According to r2SCAN+rVV10, Pb26SiS27 [R3m, rhombohedral] has a net magnetization of 0.00 μB per atom. At the r²SCAN level, Ta3Re [Immm, orthorhombic] shows a net magnetization of 0.00 μB per atom.